We ran DFT-HSE06 on orthorhombic O4SiSr2 and found that its calculated min. direct gap is 6.34 eV.